At the GGA-PBEsol level, a Cd atom occupying a Sb lattice site (9-fold site) in tetragonal Ti₂SiSb₃ in P-4m2 (1 out of 12) (remark: doubtful: the average over energy may be far from the value at the Fermi level itself, and can even change the other way) shows a density of states within about 0.4 eV of the Fermi level of 0.468 states/eV per atom.
At the HISS level, TiVO4 in Pca21 shows a largest spin moment on one atom of 0.837 μB.
According to r²SCAN, a neutral missing Ta atom (site 1 of 3) in trigonal Ta₃MoC₂ in P3m1 (24 atoms/cell) has a mean outward shift of the defect site's first shell of neighbours of 0.062 Å and a largest shift of a host atom of 0.082 Å.
At the GGA-PBEsol level, Ir2PdSi2 in P4/mbm (remark: without LO-TO splitting) shows a highest zone-center phonon of 496 cm⁻¹.
According to vdW-DF, wolframite NiWO₄ (010) (11.2-Å-thick slab) (remark: not the ground state) has an electron affinity of 6.90 eV.
At the r2SCAN0 level, a Si atom occupying a P lattice site in monoclinic Na₃InP₂O₈ in C2/m (1 out of 8) shows a theoretical gap between filled and empty levels of 3.557 eV, a net spin moment of the cell of 1 μB and a largest spin moment on one atom of 0.737 μB.
According to HSE, a Sb atom occupying a Te lattice site (site 2 of 2) in rhombohedral RbScTe₂ in R3m (1 out of 14) has a theoretical widest gap near the Fermi level of 1.421 eV and a theoretical gap between filled and empty levels of 0.000 eV.
At the HSE level, orthorhombic Ca₂Ni₂Zn (100) in Immm (8.2-Å-thick slab) shows a work function of 3.02 eV.
At the r²SCAN level, an Y atom occupying a Te lattice site in alpha-TeO₂ (1 out of 8) (remark: doubtful) shows a change in volume per atom of -0.087 %.
According to r²SCAN, a neutral O interstitial defect in orthorhombic Ru₅CuAl₆ in Immm (24-atom cell, chemical potentials of the pure elements) has a formation energy of -0.72 eV.
At the GGA-PBEsol level, tetragonal LaYBC₂ (100) in I4mm (5.6-Å-thick slab) (remark: doubtful: the cell's symmetry or starting geometry may have kept it from a lower structure) shows a surface energy of 1.69 J/m².
According to OFR2, orthorhombic Co₆GaAl₅ in Cmmm (remark: doubtful: it includes the strain energy of another functional's geometry) has a formation energy of -0.55 eV per atom.